r²SCAN predicts that an O atom (bonded to 2 Ga and 2 Zn; 2.54 Å from the defect) at an O vacancy holding one H (charge +1; as H on metal; the missing O was bonded to 2 In, 1 Ga and 1 Zn; nearest metals In at 2.1 Å, Zn at 2.2 Å, Ga at 2.2 Å, In at 2.8 Å and Ga at 3.3 Å) in InGaZnO₄ quenched into the amorphous state at 3 K ps⁻¹ (remark: not checked against measurements; a learned potential made the glass; includes a lasting rearrangement of the glass; without the cell's charged background, about 0.2 eV higher per unit of positive charge; with the core hole its sign may differ) has an initial-state contribution to the O 1s binding energy shift from the average over O atoms in the defect-free film of 0.53 eV and an initial-state ΔBE(O 1s) vs. the same atom without the defect of 0.49 eV.